DFT results

Calculations on Mg on Zr's site in monoclinic ZrO2 (P21/c) (charge -1, spin 1/2, about C1 symmetry, nucleus: O with 3 Zr at 2.05 to 2.20 Å, 2.71 Å from the atom with the most spin) with DD-PBE0 on HSE06 geometries (remark: this charge is never the stable one) yield an isotropic ¹⁷O hyperfine constant A_iso of -10.3 MHz, an anisotropic part b of the ¹⁷O hyperfine interaction (A∥ = a_iso + 2b) of -9.05 MHz and a ∫(ρ↑ − ρ↓) dV over the atom's Voronoi cell of 0.051 electrons.

Calculations on a manganese interstitial in diamond cubic elemental silicon (Fd3̄m, #227) (charge +1, spin 2, about C3v symmetry, nucleus: Si with 4 Si at 2.34 to 2.41 Å and 1 Mn at 2.47 Å, 2.47 Å from the atom with the most spin, mean of 3 alike) with PBEsol on HSE06 geometries yield a ∫(ρ↑ − ρ↓) dV over the atom's Voronoi cell of 0.082 electrons.